DFT results

formula  symmetry  method  result
BaSrPtH6  Aea2  r2SCAN meta-GGA  calculated least direct gap 1.83 eV
YC6Te  P3m1, no. 156  r2SCAN+rVV10  energy of formation -0.32 eV/atom
CaPtSn  Pnma, no. 62  DFT (PBE)  volume 22.9 Å³/atom
PbFCl-type ZrOS  -  r2SCAN meta-GGA  shear modulus 93 GPa; Young's modulus 238 GPa